DFT results

We ran r2SCAN on r2SCAN+rVV10 geometries on the reaction Nb-O + H2O → Nb-OH + H-O of one molecule with one Nb-O bond in a-Nb₂O₅ (for one representative 2.05 Å Nb–O bond, attacked Nb coordinated by 7 O, leaving O by 2 Nb, Nb–O–Nb angle 110°) (remark: barely checked against measurements; a learned potential made the glass; other bonds change too; probably about 0.2 eV too low, to judge by coupled cluster on molecules; the search is unsure in glasses with a metal; includes the molecule's move from another atom, where it may react more easily; the attacked bond doesn't fully break) and found that its activation barrier (from the molecule's lowest state beside the bond) is 1.56 eV.
When an O atom (bonded to 2 In, 1 Ga and 1 Zn at 1.89 to 2.40 Å) in InGaZnO₄ (amorphous, low density, 4.75 g/cm³) (non-defective cell, melt-quench realization 1) is calculated with r2SCAN meta-GGA (remark: such values missed their lab check; a learned potential made the glass), the quadrupole coupling C_Q of ¹⁷O is -2.93 MHz and the field-gradient asymmetry η is 0.81.
When an O atom (bonded to 4 Zn; 3.05 Å from the defect) at an O vacancy (charge +2; the missing O was bonded to 4 Zn; nearest metals Zn at 2.0 Å, Zn at 2.1 Å, Zn at 2.2 Å, Zn at 2.8 Å and Zn at 3.3 Å) in amorphous oxide with a metal composition of In:Ga:Zn = 1:1:4 is calculated with r2SCAN meta-GGA (remark: not checked against measurements; a learned potential made the glass; without the cell's charged background, about 0.2 eV higher per unit of positive charge; with the core hole its sign may differ), the initial-state O 1s binding-energy shift (relative to its element's mean in the defect-free film) is -0.06 eV and the initial-state O 1s binding-energy shift (relative to the same atom without the defect) is 0.24 eV.
We ran PBE0-D3(BJ) on the gas-phase reaction LaCl2(NH2) → LaCl2 + NH2 (remark: not checked against measurements) and found that its bond dissociation enthalpy at 298 K is 406.7 kJ/mol and its reaction entropy at 298 K and 1 bar is 145 J/(mol K).
We ran DD-r2SCAN + one-dimensional multiphonon theory with HSE06 coupling on H at an interstitial site paired with C at a substitutional site (Hᵢ–C_Ge) in Ge (net magnetization 1 μB (q = 0), 0 μB (q = -1), metastable geometry for q = 0) (remark: it has rearranged away from the named sites; from an extrapolated curve; near or past the s-wave limit, so it only shows fast capture; such values missed their lab check badly, and real capture can be far faster) and found that its direct multiphonon capture cross-section at 300 K (hole capture at charge -1) is 1.6e-13 cm².
We ran LAK on chalcopyrite CuTlSe₂ (crystal structure from r2SCAN) (remark: its Fermi surface is small, so slight doping could change this greatly; it has a gap, or nearly one, in some functional, so may be no metal) and found that its ballistic conductance per area (across the (001) plane) is 0.00254 ×10¹⁵ S/m², its ballistic conductance per area (across the (100) plane) is 0.00342 ×10¹⁵ S/m², its ballistic conductance per area (across the (110) plane) is 0.00362 ×10¹⁵ S/m², its ballistic conductance per area (across the (101) plane) is 0.00340 ×10¹⁵ S/m² and its ballistic conductance per area (across the (111) plane) is 0.00358 ×10¹⁵ S/m².
We ran r2SCAN meta-GGA on Ga/F co-substituted tetragonal ZrO₂ of space group P42/nmc, with Ga on 6.25% of cation sites and F on 3.12% of anion sites (cell and ions relaxed to zero stress, single Zr₃₀Ga₂O₆₂F₂ SQS cell) (remark: the same calculation in r2SCAN+rVV10 missed its lab check) and found that its mean static permittivity (at fixed strain) is 44.6, its lowest principal static permittivity (at fixed strain) is 17.5, its middle principal static permittivity (at fixed strain) is 36.0 and its highest principal static permittivity (at fixed strain) is 80.2.
We ran PBE0-D3(BJ)//ωB97X-D3(BJ) on the gas-phase dissociation FeMe → Fe + CH3 (remark: not checked against measurements) and found that its bond dissociation energy at 0 K is 1.93 eV.
We ran optB88-vdW//rev-vdW-DF2 on NH₃ on Mo(110) with 3.6 preadsorbed Br atoms per nm² (1.12 nm² surface supercell) (remark: the same calculation in rev-vdW-DF2 missed its lab check on clean surfaces) and found that its adsorption energy (negative if bound) is -1.11 eV and its change in adsorption energy from the clean surface (positive if weaker) is 0.01 eV.
When oxygen loss from adsorbed MoO₂ (MoO₂* → MoO* + O*) on the Mo/Si-terminated (110) slab of tetragonal MoSi₂ is calculated with rev-vdW-DF2 (remark: this method puts whole depositions too far uphill), the reaction energy (each species adsorbed separately) is 0.91 eV.
When the gas-phase dissociative ionization e⁻ + AlMe2(hfac) → AlMe(hfac) + CH3⁺ + 2 e⁻ (hfac: hexafluoroacetylacetonato) is calculated with B2GP-PLYP-D3(BJ)//ωB97X-D3(BJ) (remark: not checked against measurements), the thermochemical threshold energy at 0 K is 12.37 eV.
We ran transition-state theory on r2SCAN+rVV10 on the reaction Ru(dmbd)(CO)3 → Ru(dmbd)(CO)2* + CO (Ru(dmbd)(CO)3 = tricarbonyl(2,3-dimethylbutadiene)ruthenium) at a full inhibitor layer of bis(dimethylamino)dimethylsilane (bound by SiMe2(NMe2)2 + H* → SiC4H12N* + C2H7N; 0.7 per nm²) on methylated amorphous SiO2 (a model of SiOCH), with 2.8 Si-CH3 and 1.4 OH per nm² (1.45 nm² cell, gas at 10 Pa) (remark: not checked against measurements; from a constrained structure, not a true saddle; one patch of a glass that a learned potential made; the constraint may raise the top; the slab may have a lower form; the true top may be higher; with estimated vibrations) and found that its log10 of the prefactor of the reaction from the adsorbed state in s⁻¹ (250 °C) is 13.0 and its log10 of the rate constant of the reaction from the adsorbed state in s⁻¹ (250 °C) is -14.5.
We ran rev-vdW-DF2 on the dissociation of adsorbed N₂H₄ into adsorbed NH₂NH and H on Cl-precovered Rh(111) (6.0 Cl atoms per nm²) (1.01 nm² surface supercell) (remark: this method missed its lab check on clean surfaces' barriers; any barrier to entering the layer is left out) and found that its energy of the transition state relative to the gas-phase reactant is -0.55 eV.
We ran LAK + Landauer transport on the Σ21 (4-21)[11-2] symmetric tilt grain boundary in L12 Al3Sc (remark: the same calculation in r2SCAN missed its lab check on pure metals' clean boundaries) and found that its specific resistance is 1.60 fΩ m², its mean electron reflection probability is 47.6 % and its Landauer conductance per area is 0.2982 ×10¹⁵ S/m².
When an O atom (neighbours Zn at 2.12 Å (which has 5 O), In at 2.13 Å (4 O), In at 2.15 Å (4 O); 2.11 Å from the defect) at an O vacancy (charge +1; the missing O was bonded to 2 In and 2 Zn; nearest metals Zn at 2.0 Å, In at 2.0 Å, In at 2.1 Å, Zn at 2.2 Å and Zn at 3.1 Å) in amorphous In-Ga-Zn oxide (In:Ga:Zn = 5:1:6) is calculated with LAK on r2SCAN geometries (remark: not checked against measurements; a learned potential made the glass; it may ionize in a larger cell; this form is never the stable one in HSE06), the isotropic ¹⁷O hyperfine coupling is -54.4 MHz, the principal ¹⁷O hyperfine value (smallest in size) is -41.8 MHz, the principal ¹⁷O hyperfine value (middle in size) is -42.1 MHz and the principal ¹⁷O hyperfine value (largest in size) is -79.3 MHz.
We ran transition-state theory on r2SCAN+rVV10 on a single Ag adatom at a B-type step on Ag(111) (remark: this method missed its lab check on barriers; the prefactor is assumed, and may be tenfold off; only a scale, as the barrier is under 3 kT) and found that its rate per path of descending the step by exchange (400 °C) is 6.9e+10 s⁻¹.
We ran rev-vdW-DF2//r2SCAN+rVV10 on the reaction NH3(g) → NH2* + H* (dissociative adsorption) at two neighbouring top atoms (bare Si and bare Si) on 4H-SiC(0001) with H on all other sites (surface cell area 0.98 nm²) (remark: r2SCAN+rVV10 missed its lab check on barriers; a spin crossing wasn't calculated) and found that its activation barrier (from the adsorbed state) is 0.09 eV and its reverse barrier is 1.84 eV.
We ran transition-state theory on rev-vdW-DF2//r2SCAN+rVV10 on trichloro(cyclopentadienyl)hafnium adsorbed on amorphous MoO₃ with 4.1 OH/nm² (model of the native oxide on Mo) (1.46 nm² surface unit cell) (remark: not checked against measurements; one patch of a glass that a learned potential made) and found that its Arrhenius activation energy of molecular desorption (250 °C) is 0.83 eV, its log10 of the rate constant of molecular desorption in s⁻¹ (150 °C) is 8.2, its log10 of the rate constant of molecular desorption in s⁻¹ (250 °C) is 10.2, its log10 of the rate constant of molecular desorption in s⁻¹ (350 °C) is 11.4 and its log10 of the rate constant of molecular desorption in s⁻¹ (450 °C) is 12.3.
We ran ωB97M-V/C-PCM//B3LYP-D4 on the process NH₃ + Si(OH)(OSiH₃)₃ → Si(OH)(NH₂)(OSiH₃)₂ + SiH₃(OH) in the aqueous phase (undissociated solutes at 1 mol L⁻¹ in pure water, no explicit solvent molecules) (remark: checked against only a few measurements) and found that its Gibbs energy of reaction at 25 °C is 55.4 kJ/mol.
We ran harmonic transition-state theory on optB88-vdW//rev-vdW-DF2 on *TiF₄ + *SiCl₃ → *TiF₃ + *SiCl₃F on Si-terminated C54-type TiSi₂(111) (remark: the same calculation in rev-vdW-DF2 missed its lab check on barriers; a lower path, on which other bonds change too, may exist; further bonds break past the saddle) and found that its log10 of the forward rate constant in s⁻¹ (200 °C, per site at unit coverages) is -3.0, its log10 of the forward rate constant in s⁻¹ (300 °C, per site at unit coverages) is -0.7, its log10 of the forward rate constant in s⁻¹ (400 °C, per site at unit coverages) is 0.9 and its log10 of the backward rate constant in s⁻¹ (300 °C, per site at unit coverages) is 1.1.
When an O atom (neighbours In at 2.02 Å (which has 4 O), In at 2.06 Å (6 O), In at 2.10 Å (5 O); 2.45 Å from the defect) at an O vacancy holding one H (charge +1; as H on metal; the missing O was bonded to 4 In; nearest metals In at 2.0 Å, In at 2.5 Å, In at 2.6 Å, In at 3.0 Å and In at 3.7 Å) in amorphous In₂O₃ is calculated with r2SCAN meta-GGA (remark: such values missed their lab check; a learned potential made the glass), the quadrupole coupling C_Q of ¹⁷O is 4.84 MHz and the field-gradient asymmetry η is 0.34.
We ran RPBE on Al substituting for Ti at the coherent interface of C54 TiSi2(001) with O-terminated α-quartz SiO2(0001) (one solute atom per 0.59 nm², matched at 1:1 surface cells, rotated by 0.1°, SiO2 strained by -2.9% and -3.4%, with a the shortest axis and c the longest) (remark: not checked against measurements; an idealized interface, with no sites tried inside the SiO2; the solute relaxes over 1 Å off that site) and found that its segregation energy from a substitutional site in bulk TiSi2 (negative if bound) (most stable site) is -2.61 eV.
We ran r2SCAN on r2SCAN+rVV10 geometries on a C atom (in C4H8O; bonded to H, O and C, and to N of the surface) of reacted butanal (inserted into a surface Si-N bond) on amorphous Si₃N₄ slab terminated by NH₂ (4.3 nm⁻²) and NH (4.3 nm⁻²) (adsorbed at an areal density of 0.86/nm²) (remark: one small patch, and a learned potential made the glass; the surface is metastable, as it has a lower form; other products may be lower) and found that its Bader charge of C (ground state) is 0.90 e, its Bader charge of C (with the core hole, counting its charge) is -0.26 e and its adsorbate's gain of Bader electrons with the core hole (which overstates the charge transfer) is 0.73.
When a W-for-B substitution (W_B) in cubic BN is calculated with r2SCAN meta-GGA (remark: the spin is unsure), the unpaired electrons (charge +3) is 0.0, the unpaired electrons (charge +2) is 1, the unpaired electrons (charge +1) is 2, the unpaired electrons (charge 0) is 1, the local moment on the W atom (charge +2, in its PAW sphere) is 0.83 μB and the local moment on the W atom (charge +1, in its PAW sphere) is 1.65 μB.